crystal  symmetry  method  remark  E_mix (ref. LaCuIn3 and YCuIn3, both I4mm) [meV per atom]
LaYCu2In6  Amm2  LDA  doubtful: it includes the strain energy of another functional's geometry  5.903